First-principles data

With BEEF-vdW on rev-vdW-DF2 geometries, we obtain for an ordered monolayer of the carboxylic acid C12H24O2 (R-COOH → RCOO* + ½ H2, R = undecyl) on pristine (0001) facet of Co (3.81 molecules per square nanometre, with 1 in the computational cell) (remark: not checked against measurements) an energy change per molecule on reaction of the gas with the uncoated surface (negative if energy is released) of -1.43 eV and a φ (uncoated substrate) of 5.14 eV.
With r2SCAN+rVV10 on rev-vdW-DF2 geometries, we obtain for an ordered monolayer of the phosphonic acid C6H7O3P (R-PO(OH)2 → RPO3H* + H*, R = phenyl, H* on a surface anion) on bare monoclinic ZrO2(-111) (2.25 molecules per nm², 1 per cell) (remark: not checked against measurements; protons moved, so the layer isn't quite the equation's product) an energy change per molecule on reaction of the gas with the uncoated surface (negative if energy is released) of -4.00 eV.
Calculations on an ordered monolayer of the phosphonic acid C8H19O3P (R-PO(OH)2 → RPO3* + H2, R = octyl) on bare Mo(110) (4.77 molecules per nm², 1 per cell) with optB88-vdW on rev-vdW-DF2 geometries (remark: not checked against measurements) yield an energy change per molecule on reaction of the gas with the uncoated surface (negative if energy is released) of -4.17 eV.
With optB88-vdW on rev-vdW-DF2 geometries, we obtain for an ordered monolayer of the thiol C8H18S (R-SH → RS* + H*, R = octyl, H* on a surface anion) on unmodified Cu$_{2}$O (111) surface (3.23 molecules per square nanometre, with 1 in the computational cell) (remark: not checked against measurements; a non-stoichiometric surface may be more stable; includes a rearrangement of the surface) an energy change per molecule on reaction of the gas with the uncoated surface (negative if energy is released) of -2.58 eV.
With BEEF-vdW on rev-vdW-DF2 geometries, we obtain for an ordered monolayer of the amine C4H11N (R-NH2 → RNH2*, R = butyl) on clean α-Al$_{2}$O$_{3}$(0001) surface (2.56 molecules per square nanometre, with 1 in the computational cell) (remark: not checked against measurements) an energy change per molecule on reaction of the gas with the uncoated surface (negative if energy is released) of -1.88 eV.
Calculations on an ordered monolayer of the thiol C2H6S (R-SH → RS* + H*, R = ethyl, H* on a surface anion) on pristine (001) facet of monoclinic-phase WO$_{3}$ (1.84 molecules per square nanometre, with 1 in the computational cell) with rev-vdW-DF2 (remark: not checked against measurements; protons moved, so the layer isn't quite the equation's product) yield an energy change per molecule on reaction of the gas with the uncoated surface (negative if energy is released) of -1.06 eV and a reaction energy per unit area relative to the uncoated surface and gas-phase molecules (negative = favorable) of -2.0 eV/nm².
With optB88-vdW on rev-vdW-DF2 geometries, we obtain for an ordered monolayer of the thiol C6H5F9S (R-SH → RS* + ½ H2, R = 1H,1H,2H,2H-perfluorohexyl) on pristine (111) facet of Ag (2.32 molecules per square nanometre, with 1 in the computational cell) (remark: not checked against measurements; without the metal adatoms that real thiolates bind) an energy change per molecule on reaction of the gas with the uncoated surface (negative if energy is released) of -1.42 eV.
Calculations on an ordered monolayer of the carboxylic acid C13H10O2 (R-COOH → RCOO* + ½ H2, R = biphenyl-4-yl) on pristine (0001) facet of Ru (3.17 molecules per square nanometre, with 1 in the computational cell) with optB88-vdW on rev-vdW-DF2 geometries (remark: not checked against measurements) yield an energy change per molecule on reaction of the gas with the uncoated surface (negative if energy is released) of -2.15 eV.
With r2SCAN+rVV10 on rev-vdW-DF2 geometries, we obtain for an ordered monolayer of the phosphonic acid C12H27O3P (R-PO(OH)2 → RPO3H* + ½ H2, R = dodecyl) on pristine (111) facet of Au (3.43 molecules per square nanometre, with 1 in the computational cell) (remark: not checked against measurements; without the herringbone reconstruction) an energy change per molecule on reaction of the gas with the uncoated surface (negative if energy is released) of -1.47 eV and a φ (uncoated substrate) of 5.26 eV.
With rev-vdW-DF2, we obtain for an ordered monolayer of the alkyne C8H6 (R-C≡CH → RCC* + ½ H2, R = phenyl) on pristine (110) facet of W (3.54 molecules per square nanometre, with 1 in the computational cell) (remark: not checked against measurements) an energy change per molecule on reaction of the gas with the uncoated surface (negative if energy is released) of -4.10 eV, a reaction energy per unit area relative to the uncoated surface and gas-phase molecules (negative = favorable) of -14.5 eV/nm² and a φ (uncoated substrate) of 5.06 eV.
With rev-vdW-DF2, we obtain for an ordered monolayer of the silanetriol C11H26O4Si (O-H* + R-Si(OH)3 → O-Si(OH)2R* + H2O, R = 11-hydroxyundecyl) on SiO$_{2}$(0001) (α-quartz, 9.7 geminal SiOH/nm²) (3.25 molecules per square nanometre, with 2 in the computational cell) (remark: not checked against measurements; the silanes aren't cross-linked; includes a rearrangement of the surface) an energy change per molecule on reaction of the gas with the uncoated surface (negative if energy is released) of -1.26 eV and a reaction energy per unit area relative to the uncoated surface and gas-phase molecules (negative = favorable) of -4.1 eV/nm².
With optB88-vdW on rev-vdW-DF2 geometries, we obtain for an ordered monolayer of the thiol C10H5F17S (R-SH → RS* + ½ H2, R = 1H,1H,2H,2H-perfluorodecyl) on bare Ta(110) (3.26 molecules per nm², 1 per cell) (remark: not checked against measurements) an energy change per molecule on reaction of the gas with the uncoated surface (negative if energy is released) of -3.95 eV.
With BEEF-vdW on rev-vdW-DF2 geometries, we obtain for an ordered monolayer of the alcohol C10H5F17O (R-OH → RO* + H*, R = 1H,1H,2H,2H-perfluorodecyl, H* on a surface anion) on pristine (-111) facet of monoclinic-phase HfO$_{2}$ (3.44 molecules per square nanometre, with 3 in the computational cell) (remark: not checked against measurements; protons moved, so the layer isn't quite the equation's product) an energy change per molecule on reaction of the gas with the uncoated surface (negative if energy is released) of -1.91 eV.
Calculations on an ordered monolayer of the thiol C6H6S (R-SH → RS* + ½ H2, R = phenyl) on pristine (100) facet of Cu (5.26 molecules per square nanometre, with 2 in the computational cell) with optB88-vdW on rev-vdW-DF2 geometries (remark: not checked against measurements; without the metal adatoms that real thiolates bind) yield an energy change per molecule on reaction of the gas with the uncoated surface (negative if energy is released) of -1.77 eV.
With BEEF-vdW on rev-vdW-DF2 geometries, we obtain for an ordered monolayer of the thiol C12H26S (R-SH → RS* + H*, R = dodecyl, H* on a surface anion) on unmodified GaN (10-10) surface (4.06 molecules per square nanometre, with 2 in the computational cell) (remark: not checked against measurements) an energy change per molecule on reaction of the gas with the uncoated surface (negative if energy is released) of -3.19 eV.
With rev-vdW-DF2, we obtain for an ordered monolayer of the thiol C12H10S (R-SH → RS* + ½ H2, R = biphenyl-4-yl) on bare TiN(100) (3.2 molecules per nm², 2 per cell) (remark: not checked against measurements) an energy change per molecule on reaction of the gas with the uncoated surface (negative if energy is released) of -2.04 eV, a reaction energy per unit area relative to the uncoated surface and gas-phase molecules (negative = favorable) of -6.5 eV/nm² and a φ (uncoated substrate) of 3.19 eV.